{"formula": "Au1 Fe2 Pd6", "sg": "Fmmm, No. 69", "case": "AFM, alternating (110) planes", "xc": "GGA-PBEsol", "density of states within about 0.4 eV of the Fermi energy [states/eV per atom]": 1.045, "largest single-site spin moment (m_max) [μ_B]": 3.208, "E − EFM (reference started ferromagnetic) [meV per Fe atom]": 88.80}
{"formula": "BaCa3Rh6Cu2", "sg": "R3m", "xc": "r²SCAN", "density of states within about 0.4 eV of the Fermi energy [states/eV per atom]": 0.879}
{"formula": "Fe1 Nb3 Ru2 Ti6", "sg": "Cmmm, No. 65", "case": "-4.5% [100] uniaxial strain, lateral dimensions fixed", "xc": "HISS", "density of states within about 0.4 eV of the Fermi energy [states/eV per atom]": 0.513}
{"formula": "Cr1 Mn2 Rh12 Ti1", "sg": "I4/mmm, No. 139", "xc": "r²SCAN", "density of states within about 0.4 eV of the Fermi energy [states/eV per atom]": 1.058, "spin polarization ratio near the Fermi energy [%]": 22.73, "largest single-site spin moment (m_max) [μ_B]": 3.803}
{"formula": "Co3 Cu5 Ti8", "sg": "P4mm, No. 99", "xc": "mBEEF", "density of states within about 0.4 eV of the Fermi energy [states/eV per atom]": 0.732, "spin polarization ratio near the Fermi energy [%]": -16.34, "largest single-site spin moment (m_max) [μ_B]": 1.640}
{"formula": "V5Co7", "sg": "C2/m", "xc": "GGA-PBEsol", "density of states within about 0.4 eV of the Fermi energy [states/eV per atom]": 1.264}
{"formula": "Hf3TiTa4Si4", "sg": "Amm2", "xc": "rVV10", "density of states within about 0.4 eV of the Fermi energy [states/eV per atom]": 0.508}
{"formula": "Ag2 Ga1 La4 Zn1", "sg": "R-3m, No. 166", "case": "R-3m atomic arrangement with 50% mixed pairs", "xc": "BEEF-vdW", "density of states within about 0.4 eV of the Fermi energy [states/eV per atom]": 1.045}